DFT results

When Ba1 Cu1 Sc1 Se2 Te1 [Cmcm] is calculated with an independent-particle absorption spectrum (r2SCAN+rVV10, shifted to HSE06's gap), the calculated offset of the absorption edge above E_g is 0.97 eV, the birefringence Δn at 589 nm is 0.607 and the RI at 589 nm is 3.34.